DFT results

Crystal  Space group  System  Theory  Remark  Surface energy [J/m²]
Al3Ag2Ni(110) slab  #123  film 8.4 angstroms in thickness  DFT-PBE  -  0.98
In2O3(001) slab  #15  film 10.6 angstroms in thickness  DFT (LDA)  doubtful: it includes the strain energy of another functional's geometry  0.97
Ti2ZrHfO8(100) slab  #44  film 10.1 angstroms in thickness  MACE-MPA-0 (machine-learned potential)  -  0.73
tetragonal HfO2(100) slab  -  film 7.1 angstroms in thickness  DFT-r2SCAN  doubtful: it includes the strain energy of another functional's geometry  1.30
CrSi2  I4/mmm  (110) surface, 6.5 Å film  DFT-PBE  doubtful  2.00
zinc-blende CdSe(110) slab  #216  film 8.7 angstroms in thickness  PET-OMat-S (machine-learned potential)  -  0.26
SnSe2  I-42d  (110) surface, 8.2 Å film  DFT-PBEsol  -  0.52
rock-salt CaS(001) slab  #225  film 11.3 angstroms in thickness  DFT-PBEsol  -  0.49
Al2Si2O7(001) slab  #15  film 13.2 angstroms in thickness  rigid-ion Morse (force field)  -  2.39
FeNaAs(100) slab  #129  film 9.8 angstroms in thickness  DFT-PBE  doubtful  0.99
VTiGe2(100) slab  #44  film 6.4 angstroms in thickness  DFT-PBE  doubtful: it includes the strain energy of another functional's geometry  1.57
NiCuAl  Cm  (010) surface, 4.1 Å film  DFT-PBE  -  1.77